With PET-OMat-S+D3(BJ) (machine-learned potential), we obtain for Mg₅SeTe₄ (I-4) a bulk modulus of 39 GPa. With PET-OMat-S (machine-learned potential), we obtain for CoFe₂Mn (P-6m2) a bulk modulus of 197 GPa.